Simulation summary

Within r²SCAN, Fe7Co (Fm-3m) (remark: doubtful) is found to have a mixing enthalpy (reference states: Fe and Co, both in space group Fm-3m) of -567.9 meV/atom.